Computed values

crystal & symmetry & case & method & result \\
\hline
BeZnSiGeAs$_{4}$ & P1 & - & AK13 & directional harmonic mean hole mass ⟨1/m$_{h}$*⟩⁻¹ 0.284 m₀ \\
GaAlN2 & Cm & +1.5% biaxial strain in the (100) plane & GLLB-SC & CBM effective mass 0.25 m₀ \\
Sc5Co4In & P4/mmm & - & DFT-r2SCAN & formation enthalpy -0.4 eV atom⁻¹ \\
Ti$_{4}$ZrSe$_{10}$ & P$\bar{3}$m1 & +0.75% shear strain between [1-100] and [11-20] & r²SCAN+D3(BJ) & electronic density of states near the Fermi level (within about 0.4 eV) 0.280 states/eV per atom; strain energy per atom 0.173 meV/atom; shear stress component 0.336 GPa \\
Ru$_{7}$Co & R$\bar{3}$m & - & AM05 & net magnetic moment μ 0.2 μB per atom \\
MgZn$_{3}$Hg$_{2}$Te$_{6}$ & C2 & - & optB88-vdW & computed band gap 0.7 eV \\
Ru$_{2}$Al$_{3}$ & I4/mmm & at 5 GPa & CHGNet 0.3.0 (machine-learned potential) & volume 13 Å³/atom \\
ScBN$_{2}$ & P3m1 & - & DFT-r2SCAN & formation enthalpy -0.8 eV atom⁻¹ \\
La$_{2}$CoRu$_{2}$Ni & C2/m & - & PBEsol+DMFT & largest screened d-shell local moment in the paramagnetic phase 0.959 Bohr magnetons; highest instantaneous on-site magnetic moment of the d electrons 1.655 Bohr magnetons; mass enhancement m*/m 2.330 \\
Y$_{3}$Sc$_{2}$SiTe$_{5}$ & C2/m & +0.8% biaxial strain in the (010) plane & DFT-HSE06 & electronic density of states near the Fermi level (within about 0.4 eV) 0.259 states/eV per atom; strain energy per atom 1.566 meV/atom; mean biaxial stress (tension positive) 1.027 GPa \\
U2Ni2In & P4/mbm & - & DFT-PBEsol & volume 18 Å³/atom \\
HfTa$_{2}$AlC$_{3}$ & R3m & - & DFT-r2SCAN & electronic density of states near the Fermi level (within about 0.2 eV) 0.509 states/eV per atom \\